Simulation summary

HfCo2Ga in Fm-3m, #225 by HSE12 (remark: doubtful) → lowest Γ-point phonon frequency excluding acoustic modes (imaginary reported as negative) 163.5 cm-1
BaPtIn3 in I4mm, #107 by r²SCAN → unit-cell parameter a 4.820 Å, cell parameter along the c axis 11.64 Å, theoretical density 8.311 g/cm3, average nearest-neighbor distance ⟨d_NN⟩ 2.878 Å
Mn6MoW2 in Fmmm, #69 by PBEsol (remark: doubtful: it relaxed to a cell whose proportions differ from the given one's by over 8%) → DOS near E_F (about ±0.4 eV) 1.466 states/eV per atom, spin polarization near E_F 56.90 %, Γ-point frequency of the computational cell's topmost phonon branch 239.3 cm-1, highest spin moment of any atom 1.308 μ_B, mixing enthalpy with respect to I4/mmm Mn2Mo and I4/mmm Mn2W 1.182 meV/atom
Al2ZrO5 in Cmcm, +1% biaxial strain in the (001) plane, other dimensions held by rigid-ion Morse (force field) → E(ε) − E(0) 3.216 meV/atom, avg. in-plane stress (+ = tension) 4.484 GPa